DFT results

According to PBEsol ΔSCF on r2SCAN+rVV10 geometries, a surface Ru atom (bonded to 9 Ru, and to C of the adsorbate; level with the adsorbate-free surface's top heavy atom; one of 4 alike) beside intact adsorbed PhSH on bare Ru(0001) (coverage 0.99 per nm²) (remark: its lab check passed, but had no case like this; at best metastable, as a reacted form is lower) has a Ru 3d5/2 BE (vs. EF, one-point calibration to experiment) of 279.76 eV and a Ru 3d5/2 BE shift from the substrate signal of -0.23 eV.

According to PBEsol ΔSCF on r2SCAN+rVV10 geometries, a surface Ru atom (bonded to 6 Al and 4 Ru, and to Si and I of the adsorbate; 0.2 Å above the adsorbate-free surface's top heavy atom) beside reacted SiH2I2 (split into SiH (on Ru), H (on Ru), I (on Ru) and I (on Al and Ru)) on bare RuAl(110) (coverage 1.00 per nm²) (remark: its lab check passed, but had no case like this; its calibration, in a metal, may not carry over; other products may be lower) has a Ru 3d5/2 BE (vs. EF, one-point calibration to experiment) of 279.07 eV.